DFT results

With r2SCAN meta-GGA, we obtain for the (100) facet of Ti6PtIn [Fm-3m] a surface energy of 1.82 J/m².
With r2SCAN meta-GGA, we obtain for the (100) facet of CaNi3Zn2 [Cmmm] (NM calculation) a surface energy of 1.44 J/m².
With r2SCAN meta-GGA, we obtain for the (10-1) facet of GeSi7 [P1] (remark: may be polar) a surface energy of 1.58 J/m².
With r2SCAN meta-GGA, we obtain for the (20-25) facet of Mg2RhCu3 [R-3m] a surface energy of 1.52 J/m².
Calculations on the (001) facet of Th3AlC3 [P4/mmm] with r2SCAN meta-GGA yield a surface energy of 1.19 J/m².
With r2SCAN meta-GGA, we obtain for the (201) facet of NiAs2 [C2/c] (NM calculation) a surface energy of 0.93 J/m².
With r2SCAN+U, we obtain for the (01-12) facet of MnTi3V2(PO4)6 [R3] (remark: may be polar) a surface energy of 0.85 J/m².
Calculations on the (011) surface of FeCoB [Ima2] with r2SCAN meta-GGA yield a surface energy of 2.87 J/m².
With r2SCAN meta-GGA, we obtain for the (221) facet of LiPtZn3 [P2_13] a surface energy of 1.06 J/m².
Calculations on the (111) facet of orthorhombic CaH2 with r2SCAN meta-GGA yield a surface energy of 0.67 J/m².
With r2SCAN+rVV10, we obtain for the (100) facet of HgBiSb [C2/m] a surface energy of 0.39 J/m².
With r2SCAN meta-GGA, we obtain for the (301) facet of MnNi3Ga [Immm] a surface energy of 2.15 J/m².
Calculations on the (023) surface of V2Cr2C3 [Cmcm] with r2SCAN meta-GGA yield a surface energy of 2.14 J/m².
With r2SCAN meta-GGA, we obtain for the (021) facet of ZrSnTe4 [Cmc2_1] a surface energy of 0.15 J/m².
Calculations on the (21-34) facet of KBiTe2 [R-3m] with r2SCAN+rVV10 yield a surface energy of 0.38 J/m².
With r2SCAN meta-GGA, we obtain for the (110) facet of half-Heusler ScPdSb a surface energy of 1.32 J/m².